Compound	Symmetry	Case	Method	Remark	Theoretical minimum direct band gap [eV]
monoclinic CdPb<sub>4</sub>Te<sub>5</sub>	C2/m	at 3 GPa	DFT (PBEsol)	doubtful: the gap is so narrow that the bands may be crossed or inverted	0.743